{"compound": "A-type lanthanum(III) oxide", "system": "Y_La-Zr_La associate, charge 0, spin 1/2, about Cs symmetry, nucleus: La with 7 O at 2.38 to 2.68 Å, 4.0 Å from the atom with the most spin, mean of 2 alike", "method": "PBEsol on HSE06 geometries", "remark": "this charge is never the stable one; the isotropic part lacks core polarization", "¹³⁹La isotropic hyperfine coupling constant [MHz]": 16.2, "anisotropic ¹³⁹La hyperfine coupling constant b (A∥ = a + 2b) [MHz]": 0.40}